First-principles data

Formula; Case; Method; Remark; Total electron ionization cross section at 50 eV [Å²]; Total electron ionization cross section at 70 eV [Å²]; Total electron ionization cross section at 100 eV [Å²]; Total electron ionization cross section at 200 eV [Å²]; Total electron ionization cross section at 500 eV [Å²]; Total electron ionization cross section at 1000 eV [Å²]
gaseous Mo(PhEt); name: (ethylbenzene)molybdenum; binary-encounter-Bethe (BEB) theory on Hartree-Fock orbitals with an ωB97M-V threshold; "not checked against measurements; Hartree-Fock's electronic state may differ from DFT's"; 27.1; 27.9; 26.6; 20.6; 11.9; 7.16
gaseous Ru(CO)3(NCMe); name: (acetonitrile)tricarbonylruthenium; binary-encounter-Bethe (BEB) theory on Hartree-Fock orbitals with an ωB97M-V threshold; "not checked against measurements; Hartree-Fock's electronic state may differ from DFT's"; 17.8; 19.5; 19.6; 16.4; 10.1; 6.22
gaseous Fe(PF3); name: (trifluorophosphine)iron; binary-encounter-Bethe (BEB) theory on Hartree-Fock orbitals with an ωB97M-V threshold; "not checked against measurements; Hartree-Fock's electronic state may differ from DFT's; a ground state's spin is unsure"; 8.01; 8.79; 8.98; 7.88; 5.14; 3.28
gaseous Mo(NtBu)2(NH2); name: amidobis(tert-butylimido)molybdenum; binary-encounter-Bethe (BEB) theory on Hartree-Fock orbitals with an ωB97M-V threshold; "not checked against measurements; Hartree-Fock's electronic state may differ from DFT's"; 29.4; 31.5; 30.9; 24.8; 14.6; 8.90
gaseous AuMe2(PMe3); name: dimethyl(trimethylphosphine)gold; binary-encounter-Bethe (BEB) theory on Hartree-Fock orbitals with an ωB97M-V threshold; "not checked against measurements; Hartree-Fock's electronic state may differ from DFT's"; 23.1; 24.4; 23.7; 18.8; 11.0; 6.68
gaseous Hf(NMe2)2; name: bis(dimethylamido)hafnium; binary-encounter-Bethe (BEB) theory on Hartree-Fock orbitals with an ωB97M-V threshold; "not checked against measurements; Hartree-Fock's electronic state may differ from DFT's"; 20.4; 21.1; 20.2; 15.8; 9.20; 5.56
gaseous SnBr; name: tin monobromide; binary-encounter-Bethe (BEB) theory on Hartree-Fock orbitals with an ωB97M-V threshold; not checked against measurements; 9.09; 8.77; 7.90; 5.62; 3.04; 1.78
gaseous AsH(NMe2); name: (dimethylamido)hydridoarsenic; binary-encounter-Bethe (BEB) theory on Hartree-Fock orbitals with an ωB97M-V threshold; not checked against measurements; 11.6; 12.1; 11.6; 8.95; 5.15; 3.09
gaseous Ta(NtBu)(NEtMe)3; name: (tert-butylimido)tris(ethylmethylamido)tantalum (TBTEMT); binary-encounter-Bethe (BEB) theory on Hartree-Fock orbitals with an ωB97M-V threshold; "not checked against measurements; Hartree-Fock's electronic state may differ from DFT's"; 44.6; 47.7; 46.7; 37.2; 21.9; 13.3
gaseous GaH(PH3); name: hydrido(phosphine)gallium; binary-encounter-Bethe (BEB) theory on Hartree-Fock orbitals with an ωB97M-V threshold; not checked against measurements; 9.05; 9.02; 8.38; 6.34; 3.72; 2.30
gaseous HfEt; name: ethylhafnium; binary-encounter-Bethe (BEB) theory on Hartree-Fock orbitals with an ωB97M-V threshold; "not checked against measurements; its ionization threshold is unsure; Hartree-Fock's electronic state may differ from DFT's"; 12.1; 12.0; 11.2; 8.44; 4.79; 2.87
gaseous TeMe(NHMe); name: methyl(methylamido)tellurium; binary-encounter-Bethe (BEB) theory on Hartree-Fock orbitals with an ωB97M-V threshold; not checked against measurements; 12.9; 13.3; 12.6; 9.63; 5.50; 3.30
gaseous Hf(NEtMe)3; name: tris(ethylmethylamido)hafnium; binary-encounter-Bethe (BEB) theory on Hartree-Fock orbitals with an ωB97M-V threshold; "not checked against measurements; Hartree-Fock's electronic state may differ from DFT's"; 33.7; 35.7; 34.7; 27.5; 16.1; 9.77
gaseous SiMe2(NC4H8); name: dimethyl(pyrrolidino)silicon; binary-encounter-Bethe (BEB) theory on Hartree-Fock orbitals with an ωB97M-V threshold; not checked against measurements; 20.2; 21.2; 20.6; 16.1; 9.37; 5.65
gaseous Ru(CO)2(PF3); name: dicarbonyl(trifluorophosphine)ruthenium; binary-encounter-Bethe (BEB) theory on Hartree-Fock orbitals with an ωB97M-V threshold; "not checked against measurements; Hartree-Fock's electronic state may differ from DFT's"; 13.4; 15.1; 15.6; 13.6; 8.63; 5.41
gaseous Al(SH)2; name: bis(sulfanyl)aluminium; binary-encounter-Bethe (BEB) theory on Hartree-Fock orbitals with an ωB97M-V threshold; not checked against measurements; 11.3; 11.2; 10.3; 7.54; 4.15; 2.45